1. (Nd, F) co-doped anatase TiO₂ (1 Nd_Ti + 1 F_O in 16 f.u.), lowest arrangement found, stress-free, space group P1, the ideal anatase cell's axes a ≤ b, single domain at 0 K and fixed strain: LDA (remark: the same calculation in r2SCAN+rVV10 missed its lab check; seems to include a switch that may be irreversible; the cell is polar, so this may be a frozen ferroelectric's response) effective dielectric constant along the b axis over a ±1 MV/cm field range 77.1, induced polarization along b at 1 MV/cm (stiffer sense) 5.05 μC/cm2, ESD at 1 MV/cm along b (stiffer bias polarity) 2.41 J/cm³, field-induced polarization at 1 MV/cm along b in the softer sense 8.42 μC/cm2, volumetric capacitive energy density at 1 MV cm⁻¹ along b, for the field sign giving the larger induced polarization 2.60 J/cm³